Simulation summary

RPBE on rescaled PBEsol geometries gives the [011] step on the (100) surface of Rh [Fm-3m, no. 225] (not reconstructed, height of one monolayer) (remark: not checked against measurements; fitted to a few narrow terraces) a step-step interaction coefficient A (energy per unit length A/w², terrace width w) of 119 meV Å.